Crystal; Space group; System; Method; Remark; Result
SiH₂I(ads) on TaSi₂(101̄2) with Si termination and a precoverage of 11.8 Si/nm²; -; 1.53 nm² cell; rev-vdW-DF2; -; "shortest Si-Si bond length at the adsorbate/surface interface 2.34 Å; Si–H bond length in the adsorbate 1.49 Å; Si–I bond length in the adsorbate 2.50 Å"
Ru(C2H5)Cp(CO)2 adsorbed on Ru(10-15) precovered with 11.8 H per nm²; -; 1.69 nm² cell; rev-vdW-DF2; "this method missed its lab check on clean surfaces; it binds differently on the clean surface"; adsorption energy difference from the bare surface (positive if weaker) 1.44 eV
perovskite CaTiO₃ with 1 Ti replaced by Zn and 2 Ca by La in a supercell of 8 formula units; -; lowest arrangement found, stress-free, space group P1, pseudocubic axes a ≤ b ≤ c; LDA; not checked against measurements; "lattice constant a 3.796 Å; b lattice parameter 3.811 Å; unit cell parameter c 3.811 Å; volume per formula unit 55.13 Å³"
V at the Σ9 (114)[1-10] symmetric tilt grain boundary in bcc Mo; -; substituting for Mo 3.6 Å from the boundary plane, one solute atom per 0.84 nm²; r2SCAN; this method missed its lab check; energy of the segregated solute minus that of the solute on a substitutional site in bulk Mo 0.10 eV
monoclinic HfO₂; P2₁/c; Ti at the Hf position neighboring the Li interstitial, net spin 0 μB at charge +1 and 1 μB at charge 0; r2SCAN; "the host also self-traps holes; such energies were too low in their lab check"; "photon energy of vertical emission on hole capture at charge 0, if radiative 2.03 eV; vertical optical ionization energy, hole to the valence band, initial charge state +1 3.83 eV"
CH2CH2I adsorbed on Ir(111) precovered with 1.9 (MeCp) per nm²; -; 1.61 nm² cell; rev-vdW-DF2; -; "nearest surface Ir distance from adsorbate C 2.13 Å; nearest surface Ir distance from adsorbate I 2.67 Å; longest C-H bond length in the adsorbate 1.11 Å; C–C bond length in the adsorbate 1.50 Å; C–I bond length in the adsorbate 2.22 Å"
bare Rh(111); -; "reaction NMe2* → NMe* + CH3* (ligand's decomposition on a metal; following HNMe2 → NMe2* + H), 0.99 nm² cell"; transition-state theory on RPBE//r2SCAN+rVV10; "not checked against measurements; its electronic state is in doubt; r2SCAN+rVV10's magnetism here may be an artefact"; "log10 of k in 1/s for the activated step at a temperature of 100 °C -7.2; log10 of k in 1/s for the activated step at a temperature of 200 °C -2.8; log10 of k in 1/s for the activated step at a temperature of 300 °C 0.0; log10 of k in 1/s for the activated step at a temperature of 400 °C 2.0"
wurtzite ZnO with Ge on 2.08% of the cation sites and compensating vacancies on 2.08% of the cation sites; -; stress-free, one quasi-random Zn46GeO48 cell; HSE06 on r2SCAN+rVV10 geometries; this method missed its lab check; computed E_g (counting any defect levels) 2.39 eV
RuAl(110) bearing 4.0 F per nm² on the terrace; -; etch step *RuF3 + *F → RuF4(g) (the Ru is an adatom, and takes F from the terrace), 1.00 nm² cell; rev-vdW-DF2//r2SCAN+rVV10; "not checked against measurements; a structure isn't fully relaxed; its electronic state is in doubt; r2SCAN+rVV10's magnetism here may be an artefact; the open-shell product is less sure"; desorption energy of the gas-phase product from its most stable adsorbed configuration found 5.57 eV
baddeleyite (ZrO₂); -; N at the O position, on the O site with 4 Zr neighbours at a mean 2.21 Å, net spin 1 μB at charge 0 and 0 μB at charge -1, in a metastable form at charge 0; r2SCAN; "one charge is never the lowest (negative U); such energies were too low in their lab check"; vertical emission energy for radiative electron capture at charge state 0 2.30 eV
hydroxylated α-cristobalite SiO₂(101) (single silanols, 4.9 OH/nm²); -; band of the Hf-O stretch of O bonded to B and Hf (one mode per cell) at the reacting site after the step B-O-H* + HfCl4 → B-O-HfCl3* + HCl (earlier: BCl3 binds at O-H and loses Cl as HCl, then H2O replaces the grafted group's Cl with OH, releasing HCl (twice)), 1.6 nm² cell; r2SCAN+rVV10; "such values missed their lab check in r2SCAN+rVV10; the product may have lower forms; less sure, as it couples to atoms that were held"; ω_harm 622 cm^-1
diamond cubic Si; Fd3̄m; substitutional In dopant neighboring a substitutional Se dopant, charge 0, spin 1/2, about C3v symmetry, nucleus: In with 3 Si at 2.51 Å and 1 Se at 2.74 Å, part of the defect, 4.12 Å from the atom with the most spin; r2SCAN on HSE06 geometries; "probably depends on the cell's size; the isotropic part lacks core polarization; in a test radical the isotropic part was over 25% off the all-electron value"; "¹¹⁵In isotropic hyperfine constant 21.3 MHz; anisotropic ¹¹⁵In hyperfine interaction constant b (A∥ = a + 2b) 5.79 MHz"